According to LDA, ordered Ga0.5Al0.5N (R-3m, no. 166) (remark: doubtful: it includes the strain energy of another functional's geometry) has an energy of formation of -0.99 eV/atom.